Calculated properties

compound & symmetry & system & functional & remark & result \\
\hline
Li$_7$Nb$_8$O$_{24}$ & P1, #1 & (001)-oriented surface, LiO termination above O, from the bulk band edges & HSE06 hybrid DFT & - & IP 7.35 eV \\
diamond cubic Si & Fd$\bar{3}$m, #227 & Ge–Ge complex (GeSi–GeSi) & HSE06 hybrid DFT & - & defect magnetic moment μ in the q = 0 state 0 μB \\
Zr$_8$C$_2$N & C2/m, #12 & (110)-oriented surface, half a layer of N termination above Zr & r2SCAN meta-GGA & - & surface formation energy 2.09 J/m2 \\
rorisite (CaClF) & - & (113)-oriented surface, Cl termination above Ca, from the bulk band edges & HSE06 hybrid DFT & - & IP 7.99 eV \\
sodalite-type Mg$_4$P$_6$N$_{12}$S & - & (100)-oriented surface, half a layer of P termination above 2 Mg, from the bulk band edges & r2SCAN meta-GGA & - & EA 0.87 eV \\
orthorhombic LaYO$_3$ & Pnma, #62 & (010)-oriented surface, half a layer of LaO termination above O & r2SCAN meta-GGA & - & surface formation energy 1.59 J/m2 \\
HfZrO$_4$ & Pc, #7 & Ga–Mg complex (GaHf–MgHf), ordered alloy & HSE06 hybrid DFT & the host may rearrange around Ga_Hf–Mg_Hf(0); the host may rearrange around Mg_Hf(0) & E$_{bind}$ for neutral pair from neutral constituents (positive = bound) 1.07 eV \\
orthorhombic PbZrO$_3$ & - & neutral O-site vacancy (VO), 4e (0, 0, 0.3), O-rich environment & r2SCAN meta-GGA & - & formation energy without structural relaxation 5.56 eV; total moment difference (final − initial) 0.0 μB \\
4H-Ge & P63/mmc & interstitial Cu, in the growth that favours it most & r2SCAN with HSE06 band edges & - & formation energy with the Fermi level at midgap 1.99 eV \\
ThRh2Ge2 & I4/mmm & dilute As solute & r2SCAN meta-GGA & it replaces Ge & solution enthalpy at the solid solubility limit 0.62 eV; solute misfit volume -0.1 Å³ per solute atom \\
monoclinic HfO$_2$ & P2$_1$/c, #14 & Lu–Cu complex (Lu$_{Hf}$–Cu$_{i}$) & r2SCAN meta-GGA & - & metastable acceptor ionization energy (0/-) 4.32 eV; metastable (-/2-) level relative to the valence band maximum 4.06 eV \\
monoclinic MgWO$_4$ & - & W-site vacancy (VW) & r2SCAN with HSE06 band edges & further charges may be stable & (3-/6-) level relative to the valence band maximum 3.92 eV; (3-/6-) level's depth below the conduction band minimum 0.93 eV \\
Zn4B6O13 & I-43m & Be on B's site & HSE06 hybrid DFT & further charges may be stable & acceptor ionization energy (0/-) 1.06 eV; (0/-) level's depth below the conduction band minimum 4.42 eV \\
C40 CrSi$_2$ & - & interstitial H atom (H$_{i}$), in the growth environment that most promotes this defect & r2SCAN with HSE06 band edges & - & formation energy with the Fermi level at midgap 2.46 eV \\
Zr2N2Se & P63/mmc & S on N's site & r2SCAN with HSE06 band edges & - & (+/0) level relative to the valence band maximum 1.14 eV; donor ionization energy (+/0) 0.01 eV \\
MgO & Fm$\bar{3}$m, #225 & Li–H complex (Li$_{Mg}$–H$_{i}$) & HSE06 hybrid DFT & - & (0/2-) level relative to the valence band maximum 5.61 eV; (0/2-) level's depth below the conduction band minimum 0.93 eV \\